Compound, Symmetry, Method, Volume [Å³ per atom]
triclinic C13H10CrO5, P-1, r2SCAN+rVV10, 9.9
tetragonal Sr2PdPt3In4, P-4m2, r2SCAN, 23.4
CaMnNb2N4, Cmcm, r2SCAN, 11.5
tetragonal Cs2TaSeBr5, I4mm, r2SCAN+rVV10, 33.7
SrMnNiP2, I-4m2, r2SCAN, 17.9
monoclinic Sc3Ir2Ga4, C2/m, r2SCAN, 17.0
orthorhombic FrCuNpSe3, Cmcm, r2SCAN+rVV10, 29.5
Sr3Ag4In4, Immm, r2SCAN, 27.4
orthorhombic Cs4Os2OCl10, Pbca, r2SCAN+rVV10, 29.2
orthorhombic V3CrIr4, Cmmm, r2SCAN, 13.7
La2GaGe3, Pmm2, r2SCAN, 23.8
Ca2LuSbO6, C2/m, r2SCAN, 13.0
tetragonal Y2MnPt3Ga4, P-4m2, r2SCAN, 18.3
monoclinic BaAlNbO5, C2/c, r2SCAN, 14.1
orthorhombic TaAsPCl13, Cmc2_1, r2SCAN+rVV10, 27.7
tetragonal Ni4Rh4Pt, I4/mmm, r2SCAN, 12.8
monoclinic Ca2AgGe2, C2/m, r2SCAN, 22.9
Y2ScIn3, P4/mmm, r2SCAN, 25.1
tetragonal GeSi2As4, I-42m, r2SCAN, 22.3
monoclinic RbRa2IrO6, P2_1/c, r2SCAN, 17.8
tetragonal NdCoIn5, P4/mmm, r2SCAN, 22.7
RbTl2In3Br6, C2/m, r2SCAN+rVV10, 36.2
tetragonal Sr5MgAg2, I4/mcm, r2SCAN, 38.4
tetragonal Cs2TiBr2F4, I4/mmm, r2SCAN+rVV10, 24.1